formula & space group & case & theory & computed direct band gap [eV] \\
\hline
SrPbF$_4$ & P4/mmm & lattice fixed to that of SrCaF$_4$ & PBEsol & 4.784 \\
Al$_4$HfTiO$_{10}$ & Amm2 & -1.2% isotropic strain within the (001) plane & PBEsol & 3.306 \\